DFT results

r2SCAN+rVV10 gives Rb2FeBr5 (I4mm) a largest local moment of 3.79 μ_B, a saturation magnetic polarisation Js of 0.00 T and a FM stabilisation energy against the most favourable competing order of -38.5 meV per magnetic atom.
r²SCAN predicts that Au2 Cl1 Rb3 (P-3m1, No. 164) has a total magnetic moment per atom of 0.0 μB per atom.
r2SCAN+U predicts that F6 Ti1 V1 (R-3, No. 148) has a formation energy per atom of -3.4 eV/atom.
r2SCAN+rVV10 gives ordered K0.5Li0.5ScTe2 (R-3m, No. 166) a formation energy per atom of -1.4 eV/atom.
r²SCAN predicts that C2 Ca1 N2 Pt1 (Immm, No. 71) has a theoretical smallest direct band-gap energy Eg,dir of 0.71 eV.
r²SCAN gives B4 Cr1 V1 (P6/mmm, No. 191) a total magnetic moment per atom of 0.0 μB per atom.
HSE06 gives Ra2SrAg3Sb3 (P6322) a theoretical band gap Eg of 0.7 eV.
PBEsol+Gutzwiller gives Co5 Ga3 (Pbam, No. 55) a mass enhancement in the Gutzwiller approximation of 1.30, a γ per f.u. (Gutzwiller) of 43.7 mJ/(mol K²) and an RMS local magnetic moment along one axis on the most magnetic site (Gutzwiller approximation) of 1.59 μ_B.